Calculated properties

Within DFT (LDA), CaMg3Zn8 in Cm is found to have a N(E) within ~0.4 eV of E_F of 0.304 states/eV per atom.
Within DFT-r2SCAN, Ni substituting for Ag (Ni_Ag) in MnAu2Ag in I-4m2 (substitution level 1/9) is found to have a N(E) within ~0.4 eV of E_F of 0.334 states/eV per atom, a spin polarization near the Fermi level of -20.91 %, a total magnetization of the cell of 40.48 Bohr magnetons and a highest spin moment of any atom of 4.391 Bohr magnetons.
Within DFT-HSE06, Ga substituting for Si (Ga_Si) in La2Ni2GeSi in P4mm (substitution level 1/4) is found to have a N(E) within ~0.4 eV of E_F of 0.515 states/eV per atom.
Within DFT-PBEsol, La4YSe5 in I4/mmm is found to have a N(E) within ~0.4 eV of E_F of 0.574 states/eV per atom.
Within HISS, a neutral P-on-Fe antisite (P_Fe) in CaFeIrP2 in I-4m2 (25-atom supercell) is found to have a N(E) within ~0.4 eV of E_F of 0.174 states/eV per atom.
Within MS1, a neutral Mg vacancy in Mg3Ag3Sn in P63/m (28-atom cell) is found to have a N(E) within ~0.4 eV of E_F of 0.294 states/eV per atom.
Sb substituting for Se (Sb_Se) (site 2 of 6) in HfZr3Se6Te2 in P3m1 (substitution level 1/24) was studied in HSE06+D3(BJ), where its N(E) within ~0.4 eV of E_F equals 0.142 states/eV per atom.
Within rev-vdW-DF2, SrAg8Ga4 in C2/m is found to have a N(E) within ~0.4 eV of E_F of 0.310 states/eV per atom.
Ru3RhAl4 in I4/mmm was studied in MVS, where its N(E) within ~0.4 eV of E_F equals 0.585 states/eV per atom.
A neutral Mo-site vacancy (v_Mo) (site 2 of 2) in VMo2TaS8 in Pmm2 (24-atom supercell) was studied in r2SCAN+D3(BJ) (remark: doubtful: the cell, or its vacuum, may be too small for this result), where its N(E) within ~0.4 eV of E_F equals 0.360 states/eV per atom.
Sc substituting for Zr (Sc_Zr) in ZrCuGe in Pnma (substitution level 1/8) was studied in DFT-r2SCAN, where its N(E) within ~0.4 eV of E_F equals 0.414 states/eV per atom.
Within DFT-PBEsol, Na substituting for Nb (Na_Nb) in β-Nb2C in P-31m (substitution level 1/18) is found to have a N(E) within ~0.4 eV of E_F of 0.534 states/eV per atom.